1. bare Mo(110) versus amorphous Si3N4 with 4.3 NH2 and 4.3 NH per nm², initial uptake of Mo(CO)6 after the inhibitor trimethoxy(phenyl)silane (100 Pa; a layer with a one-molecule gap in each cell wherever it stays), under 10 Pa of precursor: transition-state theory on rev-vdW-DF2//r2SCAN+rVV10 (no better than guessing on published processes) (remark: this method missed its lab check on sticking probabilities; first steps on ideal surfaces, not a film's selectivity; one patch of a glass that a learned potential made; the slab has a lower form; this approach missed its lab check on selectivity; uptake on Mo(110) may be too high) lg of the substrate-to-substrate uptake rate ratio, Mo(110) divided by Si3N4, T = 150 °C 13.2, lg of the substrate-to-substrate uptake rate ratio, Mo(110) divided by Si3N4, T = 250 °C 11.5, lg of the substrate-to-substrate uptake rate ratio, Mo(110) divided by Si3N4, T = 350 °C 10.3